Computed values

Q: What does HSE06 give for a (10-10)-oriented surface of Hf1 Po1 in P6<sub>3</sub>/mmc, No. 194 (12.8 Å thick film) (remark: doubtful: it includes the strain energy of another functional's geometry)?
A: The E<sub>surf</sub> is 0.03 J m-2.

Task: estimate the LDA result for a (110)-oriented surface of Au2 V3 in I4/mmm, No. 139 (8.6 Å thick film) (remark: doubtful: it includes the strain energy of another functional's geometry).
Answer: E<sub>surf</sub> 2.30 J m-2

Task: estimate the HSE06 result for a (10-10)-oriented surface of Os2 U1 in P6<sub>3</sub>/mmc, No. 194 (4.7 Å thick film) (remark: doubtful: it includes the strain energy of another functional's geometry).
Answer: E<sub>surf</sub> 2.56 J m-2

Task: estimate the LDA result for a (11-20)-oriented surface of Al1 As3 Ga3 P1 in P3m1, No. 156 (9.9 Å thick film) (remark: doubtful: it includes the strain energy of another functional's geometry).
Answer: E<sub>surf</sub> 0.76 J m-2

Task: estimate the PBEsol result for a (110)-oriented surface of Mg1 Rh2 Si1 in Fm-3m, No. 225 (10.5 Å thick film).
Answer: E<sub>surf</sub> 1.52 J m-2

Q: What does PBEsol give for the (100) surface of Sr2ScO3Cl in P4/nmm (8.1 Å film)?
A: The E<sub>surf</sub> is 0.75 J m-2.

Q: What does SCAN+rVV10 give for a (11-20)-oriented surface of In1 S1 Se1 Zr1 in R3m, No. 160 (5.4 Å thick film) (remark: doubtful: it includes the strain energy of another functional's geometry)?
A: The E<sub>surf</sub> is 0.65 J m-2.

Q: What does PBEsol give for a (110)-oriented surface of Ga1 Ge4 Ni2 Sc4 in C2/m, No. 12 (11.4 Å thick film)?
A: The E<sub>surf</sub> is 1.83 J m-2.